Simulation summary

wurtzite AlN [P63mc], C on Al's site, net spin 1 μB at charge 0 and 0 μB at charge -1 | HSE06 + one-dimensional multiphonon theory (remark: from an extrapolated curve; other routes probably dominate; such values missed their lab check badly, and real capture can be far faster) | direct NMP hole capture cross section, 300 K, charge state -1: 3.1e-20 cm² | direct NMP hole capture cross section, 150 K, charge state -1: 3.4e-20 cm² | direct NMP hole capture cross section, 450 K, charge state -1: 6.8e-20 cm² | hole trapping coefficient at 300 K via direct multiphonon emission, trap charge state -1 prior to capture: 2.9e-13 cm³/s | Ea(σp) near 300 K, q = -1 before capture: 0.03 eV
three-Ga-backed As dangling-bond trap near the HfO2-on-GaAs(110) interface, 1.2 Å into the GaAs from interface 2, the lower (110) face of GaAs against HfO2, total charge 0, reaction: As• + HF → As-F + H | LC-ωPBE (remark: one path at one site in one model; the dangling bond's spin starts on another atom; the released atom ends up bonded, not free; an end point may not be fully relaxed; the path dips below its start; the reactants have a lower arrangement; not checked against measurements) | relative energy of the initial state (zero: separated neutral dangling bond and HF gas molecule): 0.25 eV
SiBr4 + SiH2Cl2 → SiHBr3 + SiHBrCl2 TS (ligand exchange, gas phase), via the spin-singlet route | ωB97X-D3(BJ) | d(Si–Br) of the breaking bond: 2.32 Å | Mayer bond order for the Si-Br bond being cleaved: 0.86 | d(Si–H) of the breaking bond: 1.61 Å | Mayer bond order for the Si-H bond being cleaved: 0.50 | length of the developing silicon–hydrogen bond: 1.69 Å | MBO of the forming Si–H bond: 0.42
the gas-phase ligand exchange Mo(CH2CHCH2)Cp(CO)2 + BCl3 → MoCpCl(CO)2 + BCl2CH2CHCH2 | transition-state theory with Eckart tunneling on PBE0-D3(BJ)//ωB97X-D3(BJ) (remark: not checked against measurements) | base-10 logarithm of the limiting high-pressure rate constant k∞ in cm³ molecule⁻¹ s⁻¹ at 100 °C: -23.4 | base-10 logarithm of the limiting high-pressure rate constant k∞ in cm³ molecule⁻¹ s⁻¹ at 200 °C: -21.7 | base-10 logarithm of the limiting high-pressure rate constant k∞ in cm³ molecule⁻¹ s⁻¹ at 300 °C: -20.6 | base-10 logarithm of the limiting high-pressure rate constant k∞ in cm³ molecule⁻¹ s⁻¹ at 400 °C: -19.8
protonolysis reaction RhF6(g) + CH3OH(g) → Rh(CH3O)F5(g) + HF(g) | PBE0-D3(BJ)//ωB97X-D3(BJ) (remark: the same calculation in ωB97M-V missed its lab check on transition metals' reaction enthalpies; spin-contaminated; a ground state's spin is unsure) | ΔrH(298 K): -111.3 kJ/mol
alpha-Ga2O3 [R-3c, No. 167], La_Ga, charge state 0, optimized geometry with off-center La, 1E20 defects/cc | HSE06 (partly with r²SCAN force constants) + T-matrix and Boltzmann transport (remark: the same calculation in r2SCAN missed its lab check; the change in the bonds probably reaches beyond the atoms calculated) | defect contribution to the mean phonon scattering rate at 1.5 THz: 1.9 ns⁻¹ | defect contribution to the mean phonon scattering rate at 2 THz: 9.4 ns⁻¹ | defect contribution to the mean phonon scattering rate at 3 THz: 110 ns⁻¹ | defect contribution to the mean phonon scattering rate at 4 THz: 110 ns⁻¹ | defect contribution to the mean phonon scattering rate at 6 THz: 92 ns⁻¹ | defect contribution to the mean phonon scattering rate at 8 THz: 160 ns⁻¹
amorphous indium gallium zinc oxide with an atomic ratio of In:Ga:Zn = 1:3:2, O atom (bonded to 1 In and 2 Zn; 3.95 Å from the defect) at an O vacancy (charge 0; the missing O was bonded to 2 In, 1 Ga and 1 Zn; nearest metals In at 1.8 Å, Zn at 1.9 Å, In at 2.3 Å, Zn at 3.2 Å and Ga at 3.2 Å) | HSE06 on r²SCAN geometries (remark: such values missed their lab check; a learned potential made the glass; includes a lasting rearrangement of the glass) | nuclear quadrupole coupling constant C_Q of ¹⁷O: 5.77 MHz
indium gallium oxide (amorphous, 1 In per 5 Ga), Ga atom (bonded to 4 O at 1.83 to 1.95 Å), sample 3, generated by quenching, no defect introduced | DFT (r2SCAN) (remark: such values missed their lab check; a learned potential made the glass; the sign means little, as η is near 1) | NQCC C_Q for Ga-71: 25.8 MHz | asymmetry ηQ of the quadrupole coupling tensor: 0.92
bimolecular gas-phase exchange PtF6 + TiCl4 → PtClF5 + TiCl3F | ωB97M-V//ωB97X-D3(BJ) (remark: not checked against measurements; strong spin-orbit coupling is left out) | activation enthalpy at 298 K relative to the separated reactants on the triplet surface: -64.4 kJ/mol
amorphous indium gallium zinc oxide with an atomic ratio of In:Ga:Zn = 2:3:1, O atom (bonded to 1 In, 1 Ga and 1 Zn; 3.51 Å from the defect) at an O vacancy holding one H (charge +1; as H on metal; the missing O was bonded to 1 In and 2 Ga; nearest metals Ga at 1.6 Å, In at 2.5 Å, Ga at 2.8 Å, Ga at 2.8 Å and In at 3.2 Å) | LAK on r²SCAN geometries (remark: such values missed their lab check; a learned potential made the glass; includes a lasting rearrangement of the glass) | nuclear quadrupole coupling constant C_Q of ¹⁷O: -3.79 MHz
gallium zinc oxide (amorphous, 2 Ga per 1 Zn), Ga atom (bonded to 4 O; 3.17 Å from the defect) at interstitial H (charge -1; as H on metal; nearest metals Ga at 1.6 Å, Ga at 2.5 Å, Ga at 2.9 Å, Ga at 3.0 Å and Ga at 3.2 Å) | DFT (r2SCAN) (remark: such values missed their lab check; a learned potential made the glass; usually not the lowest form at this charge) | NQCC C_Q for Ga-71: 18.3 MHz | asymmetry ηQ of the quadrupole coupling tensor: 0.70
SiH3SiH2 on the Ni-terminated (100) surface of δ-Ni2Si (axes b < a < c) bearing 5.7 Cl atoms per nm², simulation cell of 1.05 nm² in the surface plane | r²SCAN+rVV10//rev-vdW-DF2 (remark: the same calculation in rev-vdW-DF2 missed its lab check on clean surfaces; the layer rearranges into a higher form than its reference, and a lower one may exist; an adsorbate has partly split; a bond is so stretched that an adsorbate may be little more than its pieces) | adsorption energy penalty vs. the clean surface (positive = weaker binding): 1.07 eV
θ-Al2O3 [C2/m], Hf on Al's site next to Si on Al's site, charge -2, Cs symmetry | HSE06 at r²SCAN's lattice | average distance between the defect Si atom and 3 neighboring O atoms: 1.726 Å
V_O near the interface of SiO2 on Si0.75Ge0.25(110), Si0.75Ge0.25 lattice-matched in plane to Si, d = 2.6 Å from interface 2 into a-SiO2, local coordination 2 × Si | DFT (r2SCAN) (remark: one site in one model; the carrier is trapped on other atoms nearby; its rebonding leaves an atom further out short of a bond; the same calculation in HSE06 missed its lab check) | effective Hubbard correlation energy U of the defect at charge +1: -1.22 eV
W2C [P-31m], interstitial Nb | RPBE on r²SCAN geometries (remark: not checked against measurements; it pushes an atom of W off its site) | dissolution energy of Nb, referenced to bulk Nb: 5.33 eV
W [Im-3m], ordered alloy with Bi on 1 of 16 W sites, neutral W15Bi cell of symmetry Pm-3m, in tension along [100], other stresses relaxed | DFT (r2SCAN) | interatomic distance for the most elongated W–W neighbor pair under 12.5% tensile strain: 3.757 Å | interatomic distance for the most elongated W–W neighbor pair under 15% tensile strain: 3.860 Å | interatomic distance for the most elongated W–W neighbor pair under 17.5% tensile strain: 3.963 Å | interatomic distance for the most elongated W–W neighbor pair under 20% tensile strain: 4.026 Å